r²SCAN gives an O atom (bonded to 3 In and 1 Zn; 2.70 Å from the defect) at an O vacancy (charge +2; the missing O was bonded to 3 In and 1 Zn; nearest metals In at 2.2 Å, In at 2.4 Å, Zn at 2.5 Å, In at 2.5 Å and Zn at 3.1 Å) in InGaZnO4 in the amorphous state (remark: such values missed their lab check; a learned potential made the glass) a ¹⁷O quadrupole coupling constant (C_Q) of -0.65 MHz and a ηQ of 0.89.